{"compound": "tetragonal Ag2BeSe4V", "space_group": "I-4", "method": "DFT (r2SCAN)", "formation energy from the elements [eV per atom]": -0.53}
{"compound": "cubic Cs6NbPo8Ta", "space_group": "P-43m", "method": "SCAN", "formation energy from the elements [eV per atom]": -0.60}
{"compound": "Ba3Pb5O8", "space_group": "I4mm", "method": "PBEsol+D3(BJ)", "remark": "doubtful: it includes the strain energy of another functional's geometry", "formation energy from the elements [eV per atom]": -1.68}
{"compound": "rhombohedral C2KO6Sc", "space_group": "R-3", "method": "MACE-MPA-0+D3(BJ) (machine-learned potential)", "formation energy from the elements [eV per atom]": -2.32}
{"compound": "orthorhombic silver aluminium diselenide", "space_group": "Amm2", "method": "hybrid DFT (HSE06)", "remark": "doubtful: it includes the strain energy of another functional's geometry", "formation energy from the elements [eV per atom]": -0.62}
{"compound": "Li3NpSe4", "space_group": "Fmmm", "method": "DFT (PBEsol)", "formation energy from the elements [eV per atom]": -1.05}
{"compound": "tetragonal CdO6Sn2Zn3", "space_group": "P4mm", "method": "r2SCAN+rVV10", "formation energy from the elements [eV per atom]": -1.19}
{"compound": "rhombohedral BiIn5P2Sb2", "space_group": "R3m", "method": "vdW-DF3-opt1", "remark": "doubtful: it includes the strain energy of another functional's geometry", "formation energy from the elements [eV per atom]": -0.05}
{"compound": "zinc-blende mercury(II) telluride", "measured": "formation enthalpy = -33.9 kJ/mol (298 K)", "method": "r2SCAN-L", "formation energy from the elements [eV per atom]": -0.12}
{"compound": "orthorhombic Cu2PbTe3", "space_group": "Imm2", "method": "PET-OMat-S (machine-learned potential)", "formation energy from the elements [eV per atom]": -0.11}
{"compound": "trigonal MgO3Zn2", "space_group": "P3m1", "method": "DFT (r2SCAN)", "formation energy from the elements [eV per atom]": -2.07}
{"compound": "tetragonal AgAu4", "space_group": "I4/m", "method": "SCAN", "remark": "doubtful: it includes the strain energy of another functional's geometry", "formation energy from the elements [eV per atom]": -0.05}
{"compound": "monoclinic C4HfTaW2", "space_group": "C2/m", "method": "OFR2", "formation energy from the elements [eV per atom]": -0.44}
{"compound": "trigonal CdN2Ti", "space_group": "P3m1", "method": "RPA@r2SCAN", "formation energy from the elements [eV per atom]": -0.60}
{"compound": "monoclinic Al4As3Ga2Sb3", "space_group": "Cm", "method": "r2SCAN+D4", "remark": "doubtful: it includes the strain energy of another functional's geometry", "formation energy from the elements [eV per atom]": -0.33}
{"compound": "monoclinic Hf2S5TaTe", "space_group": "Cm", "method": "MACE-MPA-0 (machine-learned potential)", "remark": "doubtful: it includes the strain energy of another functional's geometry", "formation energy from the elements [eV per atom]": -1.27}
{"compound": "cubic niobium(IV) selenide", "space_group": "Pa-3", "method": "HSE06+D3(BJ)", "formation energy from the elements [eV per atom]": -0.47}
{"compound": "rhombohedral barium hexafluoronickelate(IV)", "space_group": "R-3m", "method": "DFT-LDA", "formation energy from the elements [eV per atom]": -2.81}
{"compound": "PtAu", "space_group": "Cmmm", "method": "PET-OMAD-S (machine-learned potential)", "formation energy from the elements [eV per atom]": 0.06}
{"compound": "hexagonal Au3B2Y", "space_group": "P6/mmm", "method": "RPA@r2SCAN", "formation energy from the elements [eV per atom]": 0.19}
{"compound": "trigonal Pb2SSe5Zn4", "space_group": "P3m1", "method": "DFT (r2SCAN)", "formation energy from the elements [eV per atom]": -0.68}
{"compound": "tetragonal Ni6SiTi", "space_group": "P4/mmm", "method": "hybrid DFT (HSE06)", "formation energy from the elements [eV per atom]": -0.41}
{"compound": "orthorhombic AgI3Pb", "space_group": "Cmcm", "method": "AM05", "formation energy from the elements [eV per atom]": -0.61}
{"compound": "tetragonal BiTe4Tl3", "space_group": "I4/mmm", "method": "DFT (PBEsol)", "formation energy from the elements [eV per atom]": -0.18}